- CdZnSb3As (P41): r²SCAN r2SCAN-BTE phonon thermal conductivity at 300 K, maximised over all directions 4.24 W/m-K